Relaxed structures from a DFT study of a Si vacancy near the interface of SiO2 on 4H-SiC(1-100)

They can include metastable forms and reference structures, such as a clean host or a free molecule. Learned potentials proposed many of the starting structures, and made any amorphous part.

A periodic cell (C160H8O138Si223), relaxed in HSE06:
529
Lattice="12.3112 10.0772 0 -12.3112 10.0772 0 -0.1149 0.7693 25.09" pbc="T T T"
C 7.64 7.084 0.146
Si -4.841 15.255 0.138
Si -4.669 5.172 0.205
C -4.524 7.072 0.216
C -7.705 7.191 0.171
H -9.277 10.009 0.195
H 3.046 9.985 0.201
Si 4.524 15.359 0.193
C 1.583 7.163 0.337
Si 1.454 15.366 0.318
C 1.468 17.255 0.251
C 4.451 4.705 0.436
Si -1.52 5.14 0.38
Si 1.563 5.297 0.371
C -1.525 7.03 0.387
Si -1.632 15.219 0.35
C -1.634 17.114 0.36
Si 5.891 7.878 0.716
C -6.465 14.638 1.032
C -3.132 4.547 1.149
Si -9.267 7.746 1.143
Si -6.138 7.757 1.069
C 6.126 9.744 1.091
Si 3.019 12.868 1.132
C -3.268 14.619 1.106
C 6.082 14.688 1.079
Si -0.013 2.638 1.186
Si 3.022 2.673 1.196
C 0.051 4.527 1.201
C 3.184 4.604 1.215
Si -3.071 7.748 1.216
Si 0.016 7.746 1.222
Si 3.183 7.736 1.243
Si 9.119 7.754 1.173
C -9.276 9.614 1.219
C -6.141 9.638 1.177
C -3.111 9.644 1.198
C -0.062 9.624 1.224
C 3.054 9.631 1.239
C 9.167 9.655 1.177
Si -6.247 12.712 1.165
Si -0.028 12.721 1.163
Si -3.152 12.774 1.219
Si 6.107 12.815 1.171
C -0.055 14.611 1.167
C 3.017 14.76 1.193
Si -0.072 17.823 1.184
C -0.092 19.704 1.208
Si -3.118 2.703 1.25
Si 4.594 10.313 2.021
C -7.764 12.124 2.05
C 1.519 12.165 2.038
C 4.548 12.21 2.01
C -1.566 2.075 2.09
C 1.513 2.058 2.073
Si -10.828 10.238 2.065
Si -7.718 10.236 2.051
Si -4.645 10.253 2.101
Si -1.583 10.258 2.108
Si 1.508 10.264 2.063
Si 7.626 10.27 2.067
Si 10.701 10.252 2.102
C -4.696 12.159 2.071
C -1.587 12.158 2.07
C 7.636 12.176 2.08
C 6.096 7.123 2.798
Si -6.201 5.228 2.894
Si -3.125 5.212 2.932
Si 6.048 5.25 2.879
C -6.163 7.121 2.872
Si -3.179 15.292 2.896
Si -0.054 15.273 2.942
C -3.138 17.184 2.926
C -0.047 17.172 2.942
C 3.044 17.21 2.93
Si -0.017 5.195 2.973
Si 3.075 5.233 3.006
C -3.099 7.106 2.966
C -0.024 7.091 2.976
C 3.042 7.107 3.009
Si 3.032 15.325 2.956
Si -1.574 2.696 3.849
Si 1.505 2.69 3.849
C -4.666 4.597 3.812
C -1.578 4.584 3.828
Si -7.715 7.74 3.798
Si -4.646 7.733 3.823
Si 4.614 7.748 3.792
Si 7.609 7.729 3.762
C -10.823 9.62 3.837
C -7.722 9.623 3.826
C 1.498 9.629 3.84
C 4.593 9.646 3.802
C 7.646 9.623 3.826
Si -7.744 12.768 3.835
Si -4.676 12.786 3.832
Si -1.585 12.781 3.83
Si 1.503 12.783 3.817
Si 4.564 12.795 3.803
Si 7.649 12.784 3.837
C -4.709 14.671 3.779
C -1.617 14.668 3.799
C 1.492 14.673 3.839
C 4.578 14.684 3.814
Si -1.595 17.801 3.823
Si 1.496 17.81 3.828
C 1.52 4.578 3.851
C 4.584 4.577 3.852
Si -1.563 7.73 3.854
Si 1.508 7.738 3.861
C -4.645 9.621 3.856
C -1.578 9.62 3.865
C 10.719 9.614 3.854
Si -0.049 0.173 4.727
C -0.039 2.071 4.725
Si -9.274 10.247 4.712
Si -6.189 10.254 4.719
Si -3.111 10.259 4.739
Si -0.034 10.26 4.729
Si 3.048 10.26 4.7
Si 6.115 10.264 4.703
Si 9.181 10.251 4.723
C -9.275 12.142 4.719
C -6.202 12.145 4.704
C -3.125 12.157 4.713
C -0.043 12.159 4.706
C 3.036 12.159 4.699
C 6.106 12.161 4.691
C 9.193 12.152 4.722
Si -4.656 5.225 5.592
Si -1.577 5.222 5.605
Si 1.505 5.223 5.632
Si 4.585 5.229 5.61
C -7.721 7.118 5.582
C -4.648 7.117 5.598
C -1.57 7.113 5.624
C 1.499 7.115 5.638
C 4.595 7.124 5.589
C 7.65 7.121 5.566
Si -4.674 15.308 5.57
Si -1.595 15.301 5.582
Si 1.491 15.299 5.614
Si 4.579 15.302 5.589
C -1.582 17.189 5.598
C 1.499 17.192 5.61
Si -0.045 2.701 6.494
C -3.111 4.592 6.485
C -0.047 4.591 6.503
C 3.046 4.591 6.51
Si -6.184 7.741 6.478
Si -3.11 7.742 6.497
Si -0.04 7.74 6.519
Si 3.055 7.741 6.491
Si 6.129 7.745 6.472
C -9.274 9.623 6.486
C -6.186 9.627 6.487
C -3.105 9.631 6.507
C -0.038 9.629 6.503
C 3.042 9.63 6.481
C 6.126 9.634 6.477
C 9.2 9.629 6.495
Si -9.277 12.777 6.485
Si -6.192 12.778 6.467
Si -3.114 12.783 6.487
Si -0.048 12.783 6.478
Si 3.033 12.78 6.468
Si 6.117 12.78 6.457
Si 9.201 12.779 6.493
C -6.195 14.665 6.472
C -3.126 14.672 6.467
C -0.061 14.672 6.487
C 3.04 14.671 6.492
C 6.114 14.668 6.466
Si -3.123 17.818 6.473
Si -0.047 17.813 6.495
Si 3.047 17.812 6.485
C -0.043 19.701 6.498
C -7.729 12.15 7.33
C 4.58 12.155 7.321
C -1.571 2.084 7.399
C 1.487 2.075 7.363
Si -10.817 10.257 7.376
Si -7.73 10.255 7.356
Si -4.646 10.261 7.373
Si -1.568 10.266 7.397
Si 1.501 10.261 7.373
Si 4.584 10.259 7.35
Si 7.663 10.263 7.366
Si 10.738 10.262 7.391
C -4.654 12.154 7.353
C -1.573 12.165 7.39
C 1.485 12.156 7.351
C 7.656 12.156 7.35
C -6.173 7.114 8.246
C 6.142 7.117 8.242
Si -6.192 15.303 8.234
Si -3.113 15.306 8.249
Si 6.116 15.3 8.232
Si -3.107 5.227 8.264
Si -0.056 5.224 8.287
Si 3.047 5.223 8.291
C -3.107 7.12 8.272
C -0.046 7.117 8.3
C 3.057 7.117 8.278
Si -0.062 15.301 8.271
Si 3.044 15.297 8.278
C -3.11 17.198 8.255
C -0.048 17.193 8.28
C 3.053 17.191 8.27
Si 1.479 2.695 9.13
C -4.661 4.594 9.093
Si -7.696 7.73 9.14
Si 4.621 7.733 9.139
Si 7.671 7.749 9.145
C -7.721 9.613 9.119
C -4.636 9.632 9.143
C 4.593 9.616 9.116
C 7.677 9.634 9.139
Si -7.723 12.781 9.08
Si -4.653 12.785 9.118
Si 1.478 12.773 9.118
Si 4.586 12.781 9.072
Si 7.657 12.784 9.116
C -4.659 14.671 9.091
C 1.478 14.664 9.14
Si 1.503 17.817 9.147
Si -1.566 2.711 9.185
C -1.589 4.603 9.213
C 1.482 4.586 9.154
C 4.605 4.593 9.167
Si -4.643 7.747 9.152
Si -1.588 7.747 9.189
Si 1.508 7.742 9.157
C -10.818 9.627 9.153
C -1.561 9.637 9.175
C 1.496 9.629 9.153
C 10.75 9.636 9.171
Si -1.567 12.79 9.177
C -1.594 14.682 9.199
C 4.6 14.67 9.161
Si -1.59 17.824 9.173
C -9.264 12.122 9.908
C 3.045 12.123 9.9
C 6.103 12.147 9.948
Si -9.257 10.225 10.002
Si 3.056 10.227 10
Si -6.188 10.263 9.988
Si -3.099 10.274 10.043
Si 6.125 10.265 9.984
Si 9.213 10.275 10.041
C -6.207 12.146 9.953
C -3.121 12.156 10.013
C 9.189 12.157 10.015
C -0.021 2.096 10.107
Si -0.029 10.269 10.08
C -0.022 12.174 10.099
Si -0.03 20.345 10.082
Si -4.667 5.235 10.837
Si -4.664 15.313 10.834
Si 1.477 5.235 10.92
C -7.649 7.114 10.925
C -4.636 7.134 10.934
C 1.514 7.126 10.935
C 4.667 7.115 10.924
C 7.68 7.135 10.928
Si 1.473 15.312 10.906
C 1.51 17.202 10.924
Si 4.648 5.221 10.974
Si -1.598 5.257 11.02
C -1.606 7.15 10.995
Si -1.6 15.334 11.005
Si 4.643 15.297 10.97
C -1.605 17.228 10.98
Si -9.278 12.777 11.604
Si 3.03 12.778 11.595
C 3.034 4.587 11.734
Si -6.246 12.755 11.704
Si 6.063 12.755 11.697
C 3.026 14.666 11.727
C -3.196 4.565 11.776
Si 3.111 7.698 11.765
Si -6.14 7.807 11.827
Si -0.035 7.76 11.81
Si 6.177 7.808 11.823
C -9.238 9.569 11.781
C 3.073 9.57 11.782
C -6.176 9.68 11.753
C -3.093 9.698 11.832
C 6.137 9.681 11.75
C 9.223 9.7 11.832
Si -3.105 12.764 11.781
Si 9.204 12.764 11.783
C -6.104 14.628 11.845
C -3.193 14.642 11.769
C 6.203 14.627 11.844
Si -0.037 17.838 11.801
Si 3.104 17.773 11.762
Si -0.017 2.752 11.921
C -0.05 4.648 11.932
Si -3.143 7.821 11.87
C -0.022 9.626 11.878
Si -0.018 12.83 11.912
C -0.053 14.725 11.915
Si -3.138 17.9 11.861
C -0.019 19.702 11.882
C 1.612 2.053 12.647
Si -7.723 10.28 12.639
Si 4.59 10.284 12.636
C 1.611 12.132 12.639
C -7.799 12.17 12.583
C -4.71 12.202 12.624
C 4.51 12.173 12.572
C 7.598 12.202 12.622
C -1.581 2.091 12.706
Si -10.737 10.223 12.682
Si 1.568 10.227 12.675
Si -4.666 10.336 12.66
Si 7.647 10.336 12.657
C -1.58 12.166 12.703
Si -1.551 10.295 12.785
Si 10.766 10.298 12.792
O -3.62 4.943 13.129
O -3.612 15.021 13.122
O 3.293 6.925 13.214
O 3.27 17.003 13.214
O -0.084 7.097 13.31
O -0.09 17.175 13.299
Si 2.995 5.338 13.434
Si 2.978 15.414 13.43
O -5.929 7.512 13.457
O 6.394 7.512 13.451
O -3.345 7.571 13.501
Si -5.151 14.526 13.502
Si 7.15 14.524 13.504
O -3.332 17.649 13.491
Si 0.087 5.506 13.621
Si 0.072 15.581 13.603
H -1.65 2.483 13.729
H -1.647 12.558 13.726
O 2.119 2.532 13.926
O 2.12 12.606 13.92
O -4.995 12.916 13.862
O 7.308 12.913 13.86
H -7.683 9.828 14.043
H 4.629 9.836 14.042
Si -8.553 12.86 14.115
Si 3.759 12.863 14.104
O 1.575 5.258 14.181
O -10.546 9.723 14.211
O -4.705 9.734 14.176
O 1.731 9.733 14.207
O 7.615 9.733 14.172
O 1.555 15.328 14.173
O 4.005 4.406 14.31
Si -4.657 8.109 14.327
Si 7.668 8.107 14.319
O 3.993 14.487 14.302
O -1.484 9.84 14.36
O 10.86 9.864 14.373
O -5.68 5.124 14.838
O -0.879 5.083 14.843
O -5.657 15.21 14.837
O -0.919 15.157 14.804
O -8.128 12.177 15.488
O 4.207 12.178 15.468
Si 1.777 9.015 15.648
O 2.81 7.758 15.707
Si -10.495 9.014 15.658
O 2.846 17.832 15.744
O -4.646 7.843 15.922
O 7.689 7.839 15.911
Si -1.11 9.425 15.885
Si -1.074 19.512 15.896
O 0.254 8.543 15.952
O 0.29 18.63 15.958
Si -0.909 4.688 16.412
O 5.087 6.412 16.438
Si -0.956 14.763 16.372
Si 6.145 15.238 16.374
Si -6.179 15.251 16.36
O -1.227 3.105 16.508
O -7.186 6.417 16.485
O -1.281 13.182 16.473
O -2.333 8.678 16.597
O -2.293 18.736 16.579
O -9.966 10.11 16.74
O 2.31 10.107 16.733
Si -8.278 7.536 16.84
Si 4 7.534 16.796
O -0.788 10.706 16.795
O 11.547 10.703 16.836
Si -8.07 12.927 16.92
Si 4.223 12.925 16.903
O -6.774 13.861 16.928
O 5.511 13.871 16.953
O -2.116 5.468 17.125
O -7.634 9.03 17.098
O 4.647 9.027 17.057
O 2.976 13.933 17.098
O 0.474 15.007 17.13
O -2.157 15.541 17.099
O 3.024 3.885 17.162
O 0.511 4.931 17.196
O -4.818 5.238 17.211
Si -3.783 8.359 17.232
Si 8.561 8.369 17.208
O -4.863 15.376 17.237
Si -0.535 2.039 17.508
Si -0.599 12.116 17.479
O 1.02 2.424 17.719
Si -8.664 10.159 17.715
Si 3.624 10.156 17.69
O 0.95 12.507 17.716
Si 1.553 14.005 17.836
Si 1.597 3.929 17.892
O 7.885 9.696 17.902
O 4.218 11.649 17.904
O -8.067 11.653 17.924
Si -3.472 5.537 18.002
O -4.484 9.643 17.982
Si -3.495 15.63 18.001
O 3.244 7.122 18.172
O 3.291 17.203 18.225
O -3.628 7.141 18.322
O -3.612 17.242 18.32
O -1.254 12.211 18.944
O -1.143 2.176 18.99
O -3.426 14.456 19.138
O -3.389 4.394 19.16
O -9.074 9.616 19.187
O 3.236 9.606 19.164
O 1.868 4.308 19.445
Si 8.105 10.248 19.443
O 1.831 14.416 19.37
Si 3.398 8.026 19.509
Si -4.243 10.196 19.52
Si -8.935 8.04 19.561
O 9.671 9.84 19.609
O -2.674 9.766 19.663
O -4.379 11.858 19.788
O 7.972 11.899 19.762
O 4.908 7.76 20.002
O -7.457 7.792 20.153
Si -3.744 13.342 20.305
Si 8.617 13.356 20.323
O -0.56 18.288 20.345
O 7.093 9.334 20.358
O 2.189 7.631 20.477
O -0.518 8.194 20.484
O -5.26 9.318 20.49
Si -1.018 12.27 20.544
O 2.128 17.727 20.482
Si -0.952 2.201 20.596
Si -1.59 9.392 20.804
Si -1.597 19.484 20.758
Si 1.229 14.442 20.868
Si 1.304 4.357 20.956
Si 6.162 8.12 20.953
O 0.209 13.198 21.015
O 0.43 15.85 21.038
O -2.338 2.854 21.107
O 0.281 3.112 21.129
Si 0.747 7.386 21.149
Si -6.173 8.077 21.084
O -0.768 10.763 21.091
O 11.56 10.754 21.113
O -2.392 12.917 21.093
Si 0.652 17.455 21.067
O 0.528 5.772 21.152
O 6.936 6.711 21.218
O -5.353 6.686 21.265
O -4.551 14.268 21.407
O 7.824 14.271 21.444
O 9.694 8.949 21.918
O 2.448 14.244 21.949
O 2.57 4.184 22.039
O -2.6 8.983 21.988
Si -4.543 15.734 22.137
Si -4.486 5.654 22.181
O 5.499 8.55 22.334
O -3.047 6.429 22.374
O -3.096 16.483 22.355
O -6.812 8.348 22.54
O 0.876 7.929 22.647
O 0.636 17.988 22.58
Si -2.901 7.887 23.098
O -9.371 8.97 23.145
Si -2.955 17.957 23.051
O 3.178 8.972 23.465
O 5.045 10.819 23.517
Si 2.743 14.593 23.503
Si 2.781 4.466 23.618
Si -7.832 8.922 23.63
Si 4.801 9.185 23.626
O -4.976 5.481 23.729
O -11.532 10.309 23.714
O -5.087 15.539 23.668
Si 1.408 18.871 23.665
Si 1.595 8.81 23.775
O 0.86 10.287 23.766
O -7.338 10.485 23.755
O 4.088 15.506 23.774
O -4.27 8.244 23.94
O 7.974 8.216 23.876
O -1.786 10.92 23.93
O -4.653 10.967 23.889
O 10.507 10.955 23.91
O 7.678 11.052 23.853
O 1.451 15.497 23.913
O 1.551 5.444 23.956
H -1.676 15.561 24.035
O -1.691 18.184 24.045
H -1.581 5.481 24.063
O -1.614 8.088 24.067
O 4.198 5.307 24.204
Si 6.197 11.361 24.506
Si -0.323 1.035 24.588
O 2.841 3.189 24.633
Si -0.289 11.087 24.596
Si -6.131 11.172 24.573
Si -3.22 11.266 24.621
Si 9.087 11.309 24.617
O 2.855 13.349 24.577
O 6.031 12.96 24.746
O -0.073 2.651 24.796
O -0.085 12.711 24.784
O -6.375 12.78 24.767
O -3.23 12.887 24.818
O 9.125 12.926 24.839
